First-principles data

| crystal | space group | theory | remark | net magnetic moment [μB/atom] |
|---|---|---|---|---|
| hexagonal potassium hexafluoromanganate | - | r2SCAN+U | the magnetic order is undecided | 0.33 |
| orthorhombic Si3CON2 | Pmc21 | DFT (r2SCAN) | - | 0.00 |
| orthorhombic BaRe2B6 | Immm | DFT (r2SCAN) | - | 0.00 |
| tetragonal Zr2Rh2In | P4/mbm | DFT (r2SCAN) | - | 0.00 |